Calculated properties

Compound, Space group, System, Theory, Remark, Log10 of the solubility in Cl atoms per host atom (100 °C), Log10 of the solubility in Cl atoms per host atom (400 °C), Log10 of the solubility in Cl atoms per host atom (800 °C)
N1 Zr1, "Fm3̄m, No. 225", "Clᵢ defect, Cl on the N site with the host atom pushed off it, p(Cl₂) = 1 bar, assuming no compound formation", PBEsol on rescaled r2SCAN geometries, "not checked against measurements; the small cell strains the interstitial, raising its energy", -93.4, -53.7, -35.3
Al2 Au1, "Fm3̄m, No. 225", "Clᵢ defect, P_HCl = P_H₂ = 1 bar, solid solution only, compounds not considered", RPBE on rescaled r2SCAN geometries, not checked against measurements, -49.9, -29.3, -19.6